formula & symmetry & system & method & remark & log₁₀ solubility of P (P/host atomic ratio) at 100 °C & log₁₀ solubility of P (P/host atomic ratio) at 400 °C & log₁₀ solubility of P (P/host atomic ratio) at 800 °C \\
\hline
titanium trialuminide & I4/mmm, tetragonal & P interstitial, under 1 bar each of PH3 and H2, if no compound forms & r2SCAN & not checked against measurements & -18.0 & -9.8 & -5.8 \\